| Formula | Space group | Case | Method | Remark | Result |
|---|---|---|---|---|---|
| ordered Sn0.125Si0.375Ge0.5 | P3m1 | - | PBE | doubtful: it includes the strain energy of another functional's geometry | E_f 0.09 eV/atom |
| LiNbO3-type zinc tin trioxide | - | [11-20] axis strained uniaxially by -2% | MACE-MPA-0 (machine-learned potential) | - | strain energy E_s 2.991 meV per atom; tension-positive uniaxial stress -4.038 GPa |
| RbLiTa2O6 | R32 | - | PBEsol | - | theoretical band-gap energy 2.36 eV |
| TiRuP | P-62m | keeping the ScRuP lattice | r2SCAN | - | density of states N(E) averaged over approximately E_F ± 0.2 eV 0.869 states/eV per atom |